Within r²SCAN, tetragonal Rh₄TmB₄ [P4₂/nmc] (remark: 4f levels left out) is found to have a calculated energy gap of 0.00 eV. Measurements on it find a band gap of 0 eV (B4CeCo4 type, a metal, no gap).
tetragonal Ni₂SrAs₂ [I4/mmm] was studied in a learned potential, at 300 K with vibrations, on a structure that the potential relaxed and DFT didn't, where its volume at 300 K from a machine-learned potential including vibrational effects equals 17.78 Å³ per atom.
Within HSE06, trigonal Mo₃W₂Se₂S₈ [P3m1] is found to have a calculated energy gap of 1.09 eV.
Pb2SbI [R-3m] was studied in r²SCAN+rVV10, where its volume equals 35.6 Å³ per atom.
Sr2Ge2Bi [Cmmm] was studied in isotropic Eliashberg theory in PBEsol, where its superconducting Tc within the isotropic approximation to Eliashberg theory equals 1.5 K.
Within r²SCAN+rVV10, rhombohedral AlLi₂NaF₆ [R-3] is found to have a lowest optical phonon frequency at Γ of 138 cm⁻¹ and a maximum zone-center phonon frequency with LO-TO splitting of 718 cm⁻¹.
Within r²SCAN with independent particles and HSE06's gap, where absorption reaches 1 per μm, TiTa2O7 [Cm] (remark: by direct transitions alone, 0.16 eV above the indirect gap) is found to have a photon energy at which the absorption coefficient reaches 1 μm⁻¹ of 4.14 eV.
tetragonal Pd₃Li₂H₃ [I4/mmm] was studied in r²SCAN, where its formation energy from the elements equals -0.34 eV per atom.
Within r²SCAN, orthorhombic In₃MgLi₂ [Pmma] (wavelength: 190, thickness: 10) is found to have a chroma of 1, a solar-weighted absorptance of a planar surface of 22 %, a daylight transmittance at a film thickness of 10 nm of 16 %, a width of the spectral range with hyperbolic behavior of 0.00 eV and a reflectance contrast between polarisations at 190 nm of 1 points.
Within r²SCAN+rVV10, palladium cobaltate delafossite is found to have a theoretical density of 8.09 g cm⁻³, an energy relative to the most stable decomposition products of -88 meV per atom, a cohesive energy of 4.90 eV per atom and a D(EF) of 0.12 per eV per atom.
trigonal Mo₂MgBaO₈ [P-3m1] was studied in r²SCAN, where its net spin moment equals 0.00 Bohr magnetons per atom.
NH4SnF3 [Cm] was studied in HSE06+D3, where its volume equals 11.9 Å³ per atom.
Within PBEsol, trigonal Sn₄AuCuNi₂ [P-3m1] is found to have a volume of 18.3 Å³ per atom.
Within isotropic Eliashberg theory in PBEsol, orthorhombic SrAsH [Cmcm] is found to have a superconducting Tc within the isotropic approximation to Eliashberg theory of 3.8 K.
Within PBEsol, monoclinic Ir₂GeSi [P2₁/m] is found to have a calculated energy gap of 0.00 eV.
Within r²SCAN+rVV10, AlTaO4 [P3121] is found to have a total (electronic + ionic) dielectric constant of 4.7.